Compound  Theory  Remark  Migration barrier of the pair of substitutional Ti and a vacancy on Mo sites (along [1-10]) [eV]  Migration barrier of the pair of substitutional Ti and a vacancy on Mo sites (along [22-1]) [eV]  Migration barrier of the Ti interstitial or interstitialcy (along [1-10]) [eV]  Migration barrier of the Ti interstitial or interstitialcy (along [22-1]) [eV]
Ti diffusion along a Σ9 symmetric tilt grain boundary in bcc Mo with (114) boundary plane and [1-10] tilt axis  PBEsol  the same calculation in r2SCAN missed its lab check  1.64  1.72  1.13  1.56